First-principles data

GaAs [F-43m], ordered alloy with Ge on 1 of 8 Ga sites, neutral Ga7GeAs8 cell of symmetry F-43m, in tension along [111], other stresses relaxed by r²SCAN => volumetric strain at a tensile strain of 15% 10.0 %, volumetric strain at a tensile strain of 16.7% 11.5 %, volumetric strain at a tensile strain of 17.5% 12.3 %, volumetric strain at a tensile strain of 18.8% 13.5 %, volumetric strain at a tensile strain of 20% 14.7 %
Si [Fd$\bar{3}$m], ordered alloy with Pb on 1 of 16 Si sites, charge-neutral Si$_{15}$Pb cell with F$\bar{4}$3m symmetry, under [111] uniaxial tensile stress, remaining stresses zero by r²SCAN => volumetric strain at a tensile strain of 1% 0.7 %, volumetric strain at a tensile strain of 2.5% 1.7 %, volumetric strain at a tensile strain of 5% 3.4 %, volumetric strain at a tensile strain of 7.5% 5.2 %, volumetric strain at a tensile strain of 10% 7.1 %, volumetric strain at a tensile strain of 12.5% 9.1 %
AlN [P63mc], wurtzite structure, in uniaxial strain normal to (11-20), lateral lattice held by r²SCAN => volumetric strain at a tensile strain of 1.2% 1.2 %, volumetric strain at a tensile strain of 3% 3.0 %, volumetric strain at a tensile strain of 6% 6.0 %, volumetric strain at a tensile strain of 9% 9.0 %, volumetric strain at a tensile strain of 12% 12.0 %, volumetric strain at a tensile strain of 15% 15.0 %